According to r2SCAN+D3(BJ), TeSeO₆ (space group Pnn2) (remark: doubtful: it includes the strain energy of another functional's geometry) has an excess enthalpy over a mechanical mixture of Pnna TeO₃ and Pnna SeO₃ of 5.793 meV/atom.